Computed values

At the PBEsol level, tetragonal yttrium scandium indium nitride (Y2ScInN4) in P4mm shows an elastic Debye temperature of 580.6 K.